optB88-vdW//rev-vdW-DF2 predicts that the reaction NH3* → NH2* + H* on Ru(0001) precovered with 1.3 dmpd per nm² (1.59 nm² cell, dmpd: 2,4-dimethylpentadienyl) (remark: the same calculation in rev-vdW-DF2 missed its lab check on clean surfaces' barriers) has a transition-state energy relative to the adsorbed reactant of 1.16 eV and an Ea of the reverse step, with the products adsorbed apart as the reference of 1.39 eV.
RPBE//rev-vdW-DF2 predicts that the reaction Mo(NH2)F5* → Mo(NH2)F4* + F* on Mo/N-terminated β-Mo2N(001) has a transition-state energy relative to the adsorbed reactant of 0.67 eV.
optB88-vdW//rev-vdW-DF2 predicts that the reaction CH3C(CH3)(O)N* → CH3C(CH3)O* + N* on Cu(111) (remark: the same calculation in rev-vdW-DF2 missed its lab check; the top lies below the separated reactants or products) has a transition-state energy relative to the adsorbed reactant of 0.69 eV.
RPBE//rev-vdW-DF2 predicts that loss of a C atom from CCCC* to the Ir(211) surface, leaving CCC* + C* has a transition-state energy relative to the adsorbed reactant of 1.18 eV.
r2SCAN+rVV10//rev-vdW-DF2 gives the reaction Mo(CH2CHCH2)Cp(CO)2* → Mo(CH2CHCH2)(CO)2* + (Cp)* on Mo(110) precovered with 4.6 NH per nm² (1.75 nm² cell) (remark: the same calculation in rev-vdW-DF2 missed its lab check on clean surfaces' barriers; a lower path may have been missed; only an estimate, as no saddle converged; DFT didn't follow the whole path) a transition-state energy relative to the adsorbed reactant of 2.30 eV and a transition-state level on the energy profile, with the gas-phase reactant as zero of -2.96 eV.
RPBE//rev-vdW-DF2 gives the reaction COOH* → CO* + OH* on Si-terminated hexagonal MoSi2(10-11) (remark: the surface itself rearranges) a transition-state energy relative to the adsorbed reactant of 0.98 eV.
RPBE//rev-vdW-DF2 gives the reaction Rh(C2H4)2(Cp)* → Rh(cyclo[CCHCHCHCH])(C2H4)2* + H* on Rh(111) precovered with 5.1 H per nm² (slab cell with a surface area of 1.57 nm²) (remark: the reactant is unbound in this method, so this means little) a transition-state energy relative to the adsorbed reactant of 0.47 eV.
RPBE//rev-vdW-DF2 predicts that the reaction Ta(NH2)Cp(CO)* → TaCp(CO)* + NH2* on N-terminated ε-TaN(10-11) has a transition-state energy relative to the adsorbed reactant of 0.71 eV.
RPBE//rev-vdW-DF2 gives the surface reaction Al(CH3)Cl2_ads → Al(CH3)Cl_ads + Cl_ads on NiAl(110), Al/Ni termination a transition-state energy relative to the adsorbed reactant of 0.51 eV and a transition-state level on the energy profile, with the gas-phase reactant as zero of -0.11 eV.
rev-vdW-DF2 predicts that TiBr4* dissociation into TiBr3* and Br* on the Si-terminated C49-TiSi2(021) surface (a < c < b) (remark: this method missed its lab check; DFT didn't follow the whole path) has a transition-state energy relative to the adsorbed reactant of 0.06 eV and a transition-state level on the energy profile, with the gas-phase reactant as zero of -0.48 eV.
r2SCAN+rVV10//rev-vdW-DF2 predicts that the reaction Ir(CH2CHCH2)* → Ir(CH2CCH2)* + H* on Si-terminated IrSi(011) (axes b < a < c) (remark: the same calculation in rev-vdW-DF2 missed its lab check; the barrier may be too low, as DFT didn't follow the whole path) has a transition-state energy relative to the adsorbed reactant of 1.30 eV.
optB88-vdW//rev-vdW-DF2 predicts that the reaction SiF3CH3* → SiF2CH3* + F* on Si-terminated Mo3Si(110) (remark: the same calculation in rev-vdW-DF2 missed its lab check) has a transition-state energy relative to the adsorbed reactant of 0.93 eV and a transition-state level on the energy profile, with the gas-phase reactant as zero of 0.52 eV.
RPBE//rev-vdW-DF2 predicts that the reaction AlH3(N(CH3)3)* → AlH3* + N(CH3)3* on Al/Sc-terminated Al3Sc(111) precovered with 10.3 Sc per nm² (slab cell with a surface area of 1.16 nm²) (remark: it may split as it lands; further bonds break past the saddle) has a transition-state energy relative to the adsorbed reactant of 0.52 eV.
RPBE//rev-vdW-DF2 gives the surface reaction cyclo[CH(SiI2)CHCHCHCH](ads) → Cp(ads) + SiI2(ads) on Si-terminated TiSi(210) (b < c < a setting) (remark: close to its periodic image, so may depend on the cell's size; the saddle is mainly another motion than the bond's breaking; further bonds break past the saddle) a transition-state energy relative to the adsorbed reactant of 0.07 eV.
rev-vdW-DF2 predicts that the reaction Cu(hfac)2* → Cu(hfac)* + hfac* on Al-terminated θ-CuAl2(001) precovered with 1.1 hfac per nm² (1.83 nm² cell, hfac: hexafluoroacetylacetonate) (remark: this method missed its lab check on clean surfaces' barriers; the surface itself rearranges; the layer rearranges into a higher form than its reference, and a lower one may exist; only an estimate, as no saddle converged) has a transition-state energy relative to the adsorbed reactant of 0.06 eV.
rev-vdW-DF2 gives the dissociation of adsorbed CCCC to adsorbed CCC and C on the Ru/Si termination of CsCl-type RuSi(110) (remark: this method missed its lab check; the surface itself rearranges) a transition-state energy relative to the adsorbed reactant of 1.54 eV.
optB88-vdW//rev-vdW-DF2 gives the reaction TaF3* → TaF2* + F* on Al-terminated Al3Ta(110) (remark: the same calculation in rev-vdW-DF2 missed its lab check) a transition-state energy relative to the adsorbed reactant of 0.36 eV and a transition-state level on the energy profile, with the gas-phase reactant as zero of -3.02 eV.
r2SCAN+rVV10//rev-vdW-DF2 predicts that the surface reaction CH3NH2_ads → CH3NH_ads + H_ads on TiN(100), N/Ti termination (remark: the same calculation in rev-vdW-DF2 missed its lab check) has a transition-state energy relative to the adsorbed reactant of 1.10 eV and a transition-state level on the energy profile, with the gas-phase reactant as zero of -0.02 eV.
RPBE//rev-vdW-DF2 predicts that AlH2(CH2CHCH2)* → AlH2* + CH2CHCH2* on Al/Ir-terminated IrAl(110) (remark: a bond is so stretched that an adsorbate may be little more than its pieces; the barrier may be far too high, as the path may not begin at the reactant's lowest pose; an earlier saddle may be higher) has a transition-state energy relative to the adsorbed reactant of 1.78 eV.
r2SCAN+rVV10//rev-vdW-DF2 predicts that Al(N(CH3)2)Br(ad) → AlBr(ad) + N(CH3)2(ad) (γ-TiAl(110) slab, Al termination) (remark: the same calculation in rev-vdW-DF2 missed its lab check; the slab's lower magnetic state isn't used) has a transition-state energy relative to the adsorbed reactant of 1.02 eV.
rev-vdW-DF2 predicts that the reaction CH2C(CH2)NCCHN* → CH2C(CH2)NC* + HCN* on Ni-terminated δ-Ni2Si(100) (axes b < a < c) (remark: this method missed its lab check) has a transition-state energy relative to the adsorbed reactant of 1.15 eV.
optB88-vdW//rev-vdW-DF2 predicts that CHCC(a) → CH(a) + C2(a) on the tungsten (110) surface (remark: the same calculation in rev-vdW-DF2 missed its lab check) has a transition-state energy relative to the adsorbed reactant of 0.33 eV.
r2SCAN+rVV10//rev-vdW-DF2 predicts that the decomposition of Ta(N(CH3)2)3* to Ta(N(CH3)2)2* and N(CH3)2* on the silicon-terminated (10-12) surface of TaSi2 (remark: the same calculation in rev-vdW-DF2 missed its lab check; the barrier may be too low, as DFT didn't follow the whole path) has a transition-state energy relative to the adsorbed reactant of 0.57 eV.
rev-vdW-DF2 gives the loss of one Cl atom from adsorbed BCl2 to the Co(0001) surface, leaving BCl* and Cl* (remark: this method missed its lab check; the saddle has no imaginary mode on a rigid slab; the saddle is mainly another motion than the bond's breaking) a transition-state energy relative to the adsorbed reactant of 0.02 eV.
rev-vdW-DF2 gives the reaction SiCl* → Cl* + Si* on Si/Ti-terminated Ti5Si3(0001) (remark: this method missed its lab check; the program warned about an electronic state; the barrier may be too low, as DFT didn't follow the whole path) a transition-state energy relative to the adsorbed reactant of 0.06 eV.
r2SCAN+rVV10//rev-vdW-DF2 gives the breakup of surface-bound CH2C(O)CHCCH into an adsorbed CH2C(O)CHCC fragment and one hydrogen adatom on the scandium/silicon-terminated (010) face of ScSi (c the shortest axis, b the longest) (remark: the same calculation in rev-vdW-DF2 missed its lab check) a transition-state energy relative to the adsorbed reactant of 1.13 eV.
RPBE//rev-vdW-DF2 predicts that the reaction Pt(acac)* → Pt(CH3C(O)CHC(CH2)O)* + H* on Si-terminated PtSi(011) (axes b < a < c) (acac: acetylacetonate) (remark: the barrier may be too low, as DFT didn't follow the whole path) has a transition-state energy relative to the adsorbed reactant of 1.12 eV.
rev-vdW-DF2 gives cleavage of hydrogen from surface-bound SiHN(CH3)2, with SiN(CH3)2 and H both staying adsorbed, on NbSi2(10-12) terminated by silicon (remark: this method missed its lab check) a transition-state energy relative to the adsorbed reactant of 0.14 eV.
r2SCAN+rVV10//rev-vdW-DF2 predicts that the reaction CH3C(N)NH* → CH3C(N)N* + H* on Al/Co-terminated CoAl(110) (remark: the same calculation in rev-vdW-DF2 missed its lab check; the slab's lower magnetic state isn't used) has a transition-state energy relative to the adsorbed reactant of 0.99 eV.
RPBE//rev-vdW-DF2 predicts that splitting of chemisorbed Co(CH2CHCH) into a cobalt adatom and adsorbed CH2CHCH on CoSi(100) with a mixed cobalt/silicon termination has a transition-state energy relative to the adsorbed reactant of 1.40 eV.